First-principles data

Q: What does optB88-vdW//rev-vdW-DF2 give for CF₃CHO* → CF₃CO* + H* on Ir(111) precovered with 2.9 I/nm² (supercell area of 1.03 nm²) (remark: not checked against measurements)?
A: The reaction energy for separately adsorbed reactants and products is -0.44 eV.